{"compound": "Hf2Ga(211) surface", "space_group": "I4/mcm", "method": "r2SCAN meta-GGA", "WF [eV]": 4.21}
{"compound": "Fe7Ni3(11-2) surface", "space_group": "C2/m", "method": "r2SCAN meta-GGA", "WF [eV]": 4.78}
{"compound": "Hf2BeSi(11-2) surface", "space_group": "P21/m", "method": "r2SCAN meta-GGA", "WF [eV]": 4.28}
{"compound": "Y2FeCo2", "space_group": "Cmce", "system": "(010) surface", "method": "r2SCAN meta-GGA", "WF [eV]": 2.90}
{"compound": "B2 MnNi(210) surface", "space_group": "Pm-3m", "method": "r2SCAN meta-GGA", "WF [eV]": 4.19}
{"compound": "Mg3InN", "space_group": "Pm-3m", "system": "(111) surface", "method": "r2SCAN meta-GGA", "WF [eV]": 4.13}
{"compound": "Sc3PtGe3(113) surface", "space_group": "C2/m", "method": "r2SCAN meta-GGA", "WF [eV]": 4.24}
{"compound": "Ce3OsSi(102) surface", "space_group": "Fmmm", "method": "r2SCAN meta-GGA", "WF [eV]": 2.78}
{"compound": "Sr2Bi(100) surface", "space_group": "I4/mmm", "method": "r²SCAN+rVV10", "WF [eV]": 2.78}
{"compound": "Fe3Al2Ge(11-22) surface", "space_group": "P63/mmc", "method": "r2SCAN meta-GGA", "WF [eV]": 4.29}
{"compound": "Y2ZnSi3(011) surface", "space_group": "Fddd", "method": "r2SCAN meta-GGA", "WF [eV]": 4.14}
{"compound": "C40 TaSi2(11-20) surface", "method": "r2SCAN meta-GGA", "WF [eV]": 4.29, "observed": "TaSi2 (P6222): work function 4.71 eV (298 K)"}
{"compound": "PdCu3Au4(104) surface", "space_group": "P4/mmm", "method": "r2SCAN meta-GGA", "WF [eV]": 5.02}
{"compound": "Fe5Ge2(112) surface", "space_group": "C2/m", "method": "r²SCAN+rVV10", "WF [eV]": 4.66}
{"compound": "TaCo2B2(114) surface", "space_group": "I4/mmm", "system": "spin-paired calculation", "method": "r2SCAN meta-GGA", "WF [eV]": 4.58}
{"compound": "PdPt3(111) surface", "space_group": "I4/mmm", "method": "r2SCAN meta-GGA", "WF [eV]": 5.29}
{"compound": "ordered Ta0.5Nb1.5Ni(110) surface", "space_group": "Fmm2", "system": "spin-paired calculation", "method": "r2SCAN meta-GGA", "WF [eV]": 4.17}
{"compound": "Y12MgCo5(100) surface", "space_group": "Immm", "method": "r2SCAN meta-GGA", "WF [eV]": 2.99}
{"compound": "CaNi5(20-21) surface", "space_group": "P6/mmm", "method": "r2SCAN meta-GGA", "WF [eV]": 3.73}
{"compound": "Fe2CoGa", "space_group": "F-43m", "system": "(110) surface", "method": "r2SCAN meta-GGA", "WF [eV]": 4.66}
{"compound": "Sc2CuSi2(201) surface", "space_group": "P4/mbm", "method": "r2SCAN meta-GGA", "WF [eV]": 4.12}
{"compound": "TbPt3Zn2", "space_group": "P63/mmc", "system": "(11-20) surface", "method": "r2SCAN meta-GGA", "WF [eV]": 4.25}
{"compound": "NdRhIn2(170) surface", "space_group": "Cmcm", "method": "DFT (PBEsol)", "WF [eV]": 3.57}
{"compound": "MnIn4(211) surface", "space_group": "Im-3m", "method": "r2SCAN meta-GGA", "WF [eV]": 4.07}
{"compound": "Hf2Zn3(131) surface", "space_group": "Cmcm", "method": "r2SCAN meta-GGA", "WF [eV]": 4.24}
{"compound": "Y4Mg3Tl(01-12) surface", "space_group": "R-3m", "method": "r2SCAN meta-GGA", "WF [eV]": 3.13}
{"compound": "Ba2CuOsO6(101) surface", "space_group": "I4/mmm", "method": "r2SCAN meta-GGA", "WF [eV]": 3.45}
{"compound": "MnPd4", "space_group": "I4/m", "system": "(001) surface", "method": "r2SCAN meta-GGA", "WF [eV]": 4.74}
{"compound": "Ta4Fe4Si7(100) surface", "space_group": "I4/mmm", "method": "r2SCAN meta-GGA", "WF [eV]": 4.93}
{"compound": "TiV5(211) surface", "space_group": "P-1", "method": "DFT (PBEsol)", "WF [eV]": 4.55}
{"compound": "Zr5AgSn3", "space_group": "P63/mcm", "system": "(11-22) surface", "method": "r2SCAN meta-GGA", "WF [eV]": 3.95}
{"compound": "Sr3Ni4Zn4(121) surface", "space_group": "Immm", "system": "spin-paired calculation", "method": "r2SCAN meta-GGA", "WF [eV]": 3.12}